Computed values

We ran CHGNet 0.3.0 (machine-learned potential) on rhombohedral C2MoTa (No. 166) (under 9 GPa pressure) and found that its volume is 10.5 Å³/atom.